RbCdBiBrCl5 (space group No. 1) was studied in LAK (remark: doubtful: it includes the strain energy of another functional's geometry), where its enthalpy of mixing ΔH_mix from the P312 end members RbCdBiBr6 and RbCdBiCl6 equals -1.006 meV per atom.